According to PBEsol + Boltzmann transport with a constant mean free path, OsZrGe [P-62m, hexagonal] (at the r2SCAN equilibrium geometry) (remark: not checked against measurements) has a three-axis-averaged transverse orbital Δρ/ρ(0) at Bℓ = 100 T nm (ℓ the mean free path) of 1.7 %, a three-axis-averaged transverse orbital Δρ/ρ(0) at Bℓ = 1000 T nm (ℓ the mean free path) of 52 %, a three-axis-averaged longitudinal orbital magnetoresistance at Bλ = 100 T·nm of 0.77 % and a three-axis-averaged longitudinal orbital magnetoresistance at Bλ = 1000 T·nm of 12 %.

At the r2SCAN on HSE06 geometries level, N substituting for O adjacent to an interstitial H atom in quartz (silicon dioxide) [P3_221, trigonal] (charge -1, spin 1/2, about C1 symmetry, nucleus: O with 2 Si at 1.60 to 1.68 Å, 2.73 Å from the atom with the most spin) (remark: this charge is never the stable one; in a test radical the isotropic part was over 25% off the all-electron value) shows a ¹⁷O hyperfine coupling (A_xx + A_yy + A_zz)/3 of -124 MHz and a ¹⁷O anisotropic HFCC A_aniso (A∥ = A_iso + 2A_aniso) of -12.3 MHz.

At the rev-vdW-DF2 level, the reaction MoCp(CO)2(NO)* + O* → Mo(cyclo[CCHCHCHCH])(CO)2(NO)* + OH* on Mo(321) (remark: this method puts whole depositions too far uphill) shows an energy change of the surface reaction, each species adsorbed on its own of 0.23 eV.

According to PBE0-D3(BJ)//ωB97X-D3(BJ), the gas-phase ion-pair formation e⁻ + SnCl3(SMe) → SnCl2(SMe)⁺ + Cl⁻ + e⁻ (remark: not checked against measurements) has a thermochemical threshold at 0 K of 7.85 eV.

At the r2SCAN on r2SCAN+rVV10 geometries level, a surface O atom (bonded to Ga, and to Mo of the adsorbate; 0.5 Å below the adsorbate-free surface's top heavy atom; one of 2 alike) beside the adsorbed product of the step O-H* + O-MoO2Cl* → (O)2MoO2* + HCl (earlier: MoO2Cl2 binds at O-H and loses Cl as HCl) on amorphous InGaZnO4 bearing 6.9 OH groups per square nanometer (surface concentration Γ = 0.86 nm⁻²) (remark: one small patch, and a learned potential made the glass; the surface is metastable, as it has a lower form; the product may have lower forms) shows a ground-state QTAIM charge of O of -1.14 e, a final-state Bader charge of O, including the core-hole charge of -0.70 e and a CLS_max − CLS_min for O 1s over like atoms (initial state) of 0.08 eV.

According to r2SCAN+rVV10//rev-vdW-DF2, the Ta(CH3)3Cl2* + Al(CH3)2Cl* → Ta(CH3)3Cl* + Al(CH3)2Cl2* step on the (110) surface of Al3Ta with Al termination (remark: this method puts whole depositions too far uphill; an adsorbed state has a lower form, perhaps behind a barrier) has an energy change of the surface reaction, each species adsorbed on its own of -1.51 eV.

At the r2SCAN+rVV10 level, polar orthorhombic (Pca21) HfO2 with Al on 6.25% of the cation sites and compensating vacancies on 1.56% of the O sites ((111) film at 0% biaxial strain, one quasi-random Hf30Al2O63 cell, single domain, axis 1 the long one and 3 along the polarization as counted from fluorite) (remark: not checked against measurements) shows a piezoelectric stress coefficient e33 of -1.55 C/m2, a piezoelectric stress coefficient e31 of -1.99 C/m2, a piezoelectric stress coefficient e32 of -1.67 C/m2, a piezoelectric stress coefficient e15 of -0.39 C/m2 and a piezoelectric stress coefficient e24 of 0.82 C/m2.

According to r2SCAN+rVV10, tetrakis(dimethylamido)hafnium adsorbed on a full inhibitor layer of methanethiol (bound by MeSH + OH* → CH3S* + H2O; 3.3 per nm²), less one molecule per cell, on amorphous HfO2 with 6.7 OH per nm² (1.19 nm² cell) (remark: not checked against measurements; one patch of a glass that a learned potential made) has an energy change on adsorption of the intact molecule (negative if bound) of -1.25 eV.

According to LAK on r2SCAN geometries, an O vacancy (charge +1; the missing O was bonded to 2 In and 2 Zn; nearest metals In at 1.8 Å, In at 2.3 Å, Zn at 2.5 Å, Zn at 2.9 Å and Zn at 2.9 Å) in amorphous In-Zn oxide (In:Zn = 1:3) (remark: not checked against measurements; a learned potential made the glass; it may ionize in a larger cell; this form is never the stable one in HSE06) has a square root of the second central moment of the full EPR spectrum due to In, Ga and H hyperfine interactions of 290.0 mT, a standard deviation of the full EPR spectrum due to In, Ga and H hyperfine splittings excluding the largest-contributing nucleus of 38.5 mT and a participation ratio (PR) of the spin density as a fraction of a roughly 150-atom cell of 0.051.

According to RPBE ΔSCF on r2SCAN+rVV10 geometries, a surface O atom (bonded to Ru, and to Si of the adsorbate; 0.9 Å above the adsorbate-free surface's top heavy atom) beside reacted SiH3(NiPr2) (split into C6H14NSi (on O and Ru) and 3 × H (on Ru)) on (0001) face of ruthenium with 25% of its hcp hollows filled by oxygen in a 2×2 superstructure (surface concentration Γ = 0.99 nm⁻²) (remark: its lab check passed, but had no case like this; other products may be lower) has an O 1s BE (vs. E_F, one-point calibration to experiment) of 529.22 eV.

At the BEEF-vdW + harmonic transition-state theory on rescaled rev-vdW-DF2 geometries and vibrations level, O penetration into W(110) (1.8 O atoms/nm², from its most stable site on the surface to that 2.15 to 4.3 Å deep) shows a decimal logarithm of the rate constant k in reciprocal seconds at 200 °C of -46.6, a decimal logarithm of the rate constant k in reciprocal seconds at 300 °C of -36.3 and a decimal logarithm of the rate constant k in reciprocal seconds at 400 °C of -29.0.

According to HSE06 on r2SCAN+rVV10 geometries, tetragonal P42/nmc ZrO2 with In and Nb substituting 6.25% and 6.25% of the cations, respectively (no applied stress, one SQS realization with cell contents Zr28In2Nb2O64) (remark: the same calculation in r2SCAN+rVV10 missed its lab check) has a relative energy with respect to the ferroelectric Pca2_1 phase of 29.4 meV per formula unit.

At the LAK + defect scattering theory level, interstitial Si in molybdenum disilicide [I4/mmm, tetragonal] (remark: not checked against measurements; only the initial slope, as a whole at.% may add far less; may not be converged with the cell's size; another form has nearly the same energy) shows a direction-averaged residual resistivity per atomic percent in the dilute limit of 328 μΩ cm per at.%.

At the optB88-vdW//rev-vdW-DF2 level, the reaction 3 NiSi(s) + Si3H8(g) → 3 NiSi2(s) + 4 H2(g) (remark: not checked against measurements) shows an electronic energy of reaction of -0.44 eV, a reaction free energy at 200 °C with each gas at 1 bar of -1.91 eV, a reaction free energy at 300 °C with each gas at 1 bar of -2.18 eV and a reaction free energy at 400 °C with each gas at 1 bar of -2.46 eV.

At the hybrid DFT (HSE06) level, N substituting for O adjacent to an interstitial F atom in bixbyite indium sesquioxide [Ia-3, cubic] (charge -1, spin 1/2, about C1 symmetry, nucleus: In with 1 N at 2.13 Å and 5 O at 2.18 to 2.23 Å, 2.13 Å from the atom with the most spin) (remark: a lower, rearranged state exists; the isotropic part lacks core polarization) shows a ¹¹⁵In isotropic hyperfine constant of -203 MHz and a ¹¹⁵In anisotropic HF coupling A_aniso (A∥ = A_iso + 2A_aniso) of -1.92 MHz.

According to PBEsol on rescaled r2SCAN geometries, a freestanding 0.48-nm-diameter nanowire oriented along the [110] direction of elemental silver [Fm-3m, cubic] (3 atoms/cell, 300 K, I ∥ wire axis) (remark: not checked against measurements) has a ballistic conductance at E − E_F = -0.2 eV of 2.94 G₀, a ballistic conductance at E − E_F = -0.1 eV of 3.00 G₀, a ballistic conductance at E − E_F = +0.1 eV of 3.00 G₀ and a ballistic conductance at E − E_F = +0.2 eV of 3.00 G₀.